Calculated properties

Within r²SCAN, As diffusion along the Σ5(310)[001] STGB in fcc Rh (remark: this method missed its lab check; may depend on the cell's width) is found to have a Q ∥ [001] (incl. any defect formation) of 1.57 eV, a Q ∥ [1-30] (incl. any defect formation) of 2.05 eV, an activation energy difference relative to bulk diffusion, along the easiest direction of -1.17 eV and an Ea,gb(min) − Ea,bulk + ΔE_seg of -2.21 eV.
volume diffusion of zinc in copper was studied in GGA-PBEsol (remark: the same calculation in r2SCAN missed its lab check), where its Q (formation + migration) equals 2.01 eV.
Within RPBE, boundary diffusion of Ta in hcp Ru along the (11-23)[1-100] symmetric tilt boundary (remark: the same calculation in r2SCAN missed its lab check; may depend on the cell's width) is found to have a Q ∥ [1-100] (incl. any defect formation) of 3.04 eV, a Q ∥ [11-2-2] (incl. any defect formation) of 3.04 eV, an activation energy difference relative to bulk diffusion, along the easiest direction of -1.71 eV and an Ea,gb(min) − Ea,bulk + ΔE_seg of -2.51 eV.
Ta diffusion along the coincidence interface of Ru(0001) with Ta-terminated WC-type TaN(0001) (matched at 16:13 surface cells, rotated by 13.9°, TaN strained by 2.2% and 2.2%) was studied in RPBE (remark: the same calculation in r2SCAN missed its lab check; an idealized interface; metastable, as the host can rebuild around the defect), where its Q ∥ [2-1-10] (incl. any defect formation) equals 3.66 eV, its Q ∥ [01-10] (incl. any defect formation) equals 3.66 eV, its activation energy difference relative to bulk diffusion, along the easiest direction equals -1.09 eV and its Ea,gb(min) − Ea,bulk + ΔE_seg equals -1.29 eV.
Within RPBE, H diffusion along the Σ3 (112)[1-10] symmetric tilt grain boundary in bcc Mo (remark: the same calculation in r2SCAN missed its lab check) is found to have a Q ∥ [1-10] (incl. any defect formation) of 0.42 eV, a Q ∥ [11-1] (incl. any defect formation) of 0.48 eV, an activation energy difference relative to bulk diffusion, along the easiest direction of 0.27 eV and an Ea,gb(min) − Ea,bulk + ΔE_seg of -0.26 eV.
Within GGA-PBEsol, C diffusion along the Σ5 (001) twist GB in fcc Ir (remark: the same calculation in r2SCAN missed its lab check) is found to have a Q ∥ [310] (incl. any defect formation) of 1.25 eV, a Q ∥ [-130] (incl. any defect formation) of 1.25 eV, an activation energy difference relative to bulk diffusion, along the easiest direction of -0.49 eV and an Ea,gb(min) − Ea,bulk + ΔE_seg of -1.54 eV.
Within r²SCAN, O diffusion along the bcc Ta Σ3[1-10](112) STGB (remark: this method missed its lab check) is found to have a Q ∥ [1-10] (incl. any defect formation) of 1.49 eV, a Q ∥ [11-1] (incl. any defect formation) of 1.46 eV, an activation energy difference relative to bulk diffusion, along the easiest direction of 0.39 eV and an Ea,gb(min) − Ea,bulk + ΔE_seg of 0.07 eV.
Within r²SCAN, S diffusion along the coincidence interface of Cu(111) with C-terminated 3C-SiC(-1-1-1) (matched at 13:9 surface cells, rotated by 13.9°, SiC strained by -1.4% and -1.4%) (remark: this method missed its lab check; an idealized interface; may depend on the cell's width) is found to have a Q ∥ [-101] (incl. any defect formation) of 2.04 eV, a Q ∥ [1-21] (incl. any defect formation) of 2.04 eV, an activation energy difference relative to bulk diffusion, along the easiest direction of 0.56 eV and an Ea,gb(min) − Ea,bulk + ΔE_seg of -0.47 eV.
B diffusion along the Σ9 (114)[1-10] symmetric tilt grain boundary in bcc W was studied in r²SCAN (remark: this method missed its lab check), where its Q ∥ [1-10] (incl. any defect formation) equals 2.18 eV, its Q ∥ [22-1] (incl. any defect formation) equals 4.43 eV, its activation energy difference relative to bulk diffusion, along the easiest direction equals 0.48 eV and its Ea,gb(min) − Ea,bulk + ΔE_seg equals -3.74 eV.
Within GGA-PBEsol, Zn diffusion along the Rh(111)/N-terminated TiN(111) coincidence interface (matched at 16:13 surface cells, rotated by 13.9°, TiN strained by -0.4% and -0.4%) (remark: the same calculation in r2SCAN missed its lab check; an idealized interface) is found to have a Q ∥ [-101] (incl. any defect formation) of 2.66 eV, a Q ∥ [1-21] (incl. any defect formation) of 2.66 eV, an activation energy difference relative to bulk diffusion, along the easiest direction of -1.16 eV and an Ea,gb(min) − Ea,bulk + ΔE_seg of -1.53 eV.
Within r²SCAN, Ge diffusion along the coincidence-site-lattice interface between Cu(111) and Ta-terminated WC-structured TaN(0001) (matched at 4:3 surface cells, rotated by 30°, TaN strained by -0.6% and -0.6%) (remark: this method missed its lab check; an idealized interface) is found to have a Q ∥ [-101] (incl. any defect formation) of 0.95 eV and a Q ∥ [1-21] (incl. any defect formation) of 0.95 eV.
Within RPBE, volume diffusion of oxygen in aluminum (remark: the same calculation in r2SCAN missed its lab check) is found to have a Q (formation + migration) of 1.01 eV.
Within r²SCAN, N diffusion along the coincidence interface of Ru(0001) with N-terminated wurtzite AlN(000-1) (matched at 4:3 surface cells, rotated by 30°, AlN strained by 0.5% and 0.5%) (remark: this method missed its lab check; an idealized interface) is found to have a Q ∥ [2-1-10] (incl. any defect formation) of 1.17 eV, a Q ∥ [01-10] (incl. any defect formation) of 1.17 eV, an activation energy difference relative to bulk diffusion, along the easiest direction of 0.16 eV and an Ea,gb(min) − Ea,bulk + ΔE_seg of -0.46 eV.
Within RPBE, P diffusion along the coincidence interface of Ru(0001) with Si-terminated 3C-SiC(111) (matched at 4:3 surface cells, rotated by 30°, SiC strained by 1.4% and 1.4%) (remark: the same calculation in r2SCAN missed its lab check; an idealized interface) is found to have a Q ∥ [2-1-10] (incl. any defect formation) of 2.27 eV, a Q ∥ [01-10] (incl. any defect formation) of 2.27 eV, an activation energy difference relative to bulk diffusion, along the easiest direction of -1.08 eV and an Ea,gb(min) − Ea,bulk + ΔE_seg of -2.02 eV.
Nb diffusion along the coincidence interface of Cu(111) with β-Si3N4(0001) (matched at 9:1 surface cells, rotated by 0°, Si3N4 strained by -0.3% and -0.3%) was studied in r²SCAN (remark: this method missed its lab check; an idealized interface), where its Q ∥ [-101] (incl. any defect formation) equals 1.57 eV and its Q ∥ [1-21] (incl. any defect formation) equals 1.57 eV.
Within GGA-PBEsol, H diffusion along the coincidence interface of W(001) with TiN(001) (matched at 8:9 surface cells, rotated by 45°, TiN strained by -0.2% and -0.2%) (remark: the same calculation in r2SCAN missed its lab check; an idealized interface) is found to have a Q ∥ [010] (incl. any defect formation) of 0.55 eV, a Q ∥ [-100] (incl. any defect formation) of 0.55 eV, an activation energy difference relative to bulk diffusion, along the easiest direction of 0.34 eV and an Ea,gb(min) − Ea,bulk + ΔE_seg of -0.84 eV.
Within r²SCAN, ruthenium diffusion along the CSL heterointerface of Rh(111) and O-terminated low-quartz SiO2(0001) (matched at 13:4 surface cells, rotated by 13.9°, SiO2 strained by -1.5% and -1.5%) (remark: this method missed its lab check; an idealized interface) is found to have a Q ∥ [-101] (incl. any defect formation) of 2.68 eV and a Q ∥ [1-21] (incl. any defect formation) of 2.68 eV.
Within DD-PBE0, Si self-diffusion along the Σ3 (111)[1-10] symmetric tilt grain boundary in diamond-cubic Si (charge 0) (remark: not checked against measurements; a filled level lies in the conduction band, so the defect's own charge may not be the cell's; its electronic state is unsure) is found to have a Q ∥ [1-10] (incl. any defect formation) of 3.81 eV and a Q ∥ [11-2] (incl. any defect formation) of 3.81 eV.
Within r²SCAN, C diffusion along the coincidence interface of Mo(110) with TiN(001) (matched at 12:10 surface cells, rotated by 26.2°, TiN strained by -1.9% and -4.1%) (remark: this method missed its lab check; an idealized interface) is found to have a Q ∥ [-111] (incl. any defect formation) of 2.28 eV, a Q ∥ [1-12] (incl. any defect formation) of 2.32 eV, an activation energy difference relative to bulk diffusion, along the easiest direction of 0.96 eV and an Ea,gb(min) − Ea,bulk + ΔE_seg of -1.71 eV.
Within GGA-PBEsol, C diffusion in bulk fcc Au (remark: the same calculation in r2SCAN missed its lab check) is found to have a Q (formation + migration) of 0.52 eV.
Within GGA-PBEsol, B interfacial diffusion along the coincidence boundary between Ir(111) and 3C-SiC(111) terminated by Si (matched at 4:3 surface cells, rotated by 30°, SiC strained by 1.9% and 1.9%) (remark: the same calculation in r2SCAN missed its lab check; an idealized interface) is found to have a Q ∥ [-101] (incl. any defect formation) of 2.47 eV, a Q ∥ [1-21] (incl. any defect formation) of 2.47 eV, an activation energy difference relative to bulk diffusion, along the easiest direction of -0.03 eV and an Ea,gb(min) − Ea,bulk + ΔE_seg of -1.31 eV.